Computed values

crystal, system, functional, remark, "binding energy of the Ir 4f7/2 photoemission line (zero at the Fermi level, calibrated using one measured line) [eV]", Ir 4f7/2 core-level shift with respect to the substrate line [eV], initial-state component of the Ir 4f7/2 binding energy shift with respect to the substrate line [eV], final-state contribution to the Ir 4f7/2 core-level shift relative to the substrate peak [eV]
bare Ir(111), "surface Ir atom (bonded to 9 Ir, and to C of the adsorbate; 0.2 Å above the adsorbate-free surface's top heavy atom) beside reacted Co(CO)3(NO) (split into C2CoNO3 (on Ir) and CO (on Ir)), coverage 0.98 per nm²", r²SCAN ΔSCF on r²SCAN+rVV10 geometries, "its lab check passed, but had no case like this; other products may be lower", 61.15, 0.34, -0.02, 0.36